{"compound": "CaB2GeO6", "space_group": "R-3, No. 148", "method": "PBEsol", "electron band mass [m0]": 1.38}